Crystal; Space group; Functional; Enthalpy of formation [eV per atom]
ordered Hf0.75Zr0.25O2; P2/m; SevenNet-0+D3(BJ) (machine-learned potential); -3.6
Sr2PdLiN; P4/mmm; PET-MAD-S 1.6 (machine-learned potential); -0.6